First-principles data

compound	system	functional	remark	distance from the Be atom to its nearest neighbour, O (charge +2) [Å]	displacement of the Be atom from the lattice site (charge +2) [Å]	distance from the Be atom to its nearest neighbour, O (charge +1) [Å]	displacement of the Be atom from the lattice site (charge +1) [Å]	distance from the Be atom to its nearest neighbour, O (charge -2) [Å]	displacement of the Be atom from the lattice site (charge -2) [Å]
alpha-TeO2	beryllium replacing tellurium	HSE06	this charge state isn't settled	1.53	1.52	1.58	1.14	1.52	1.11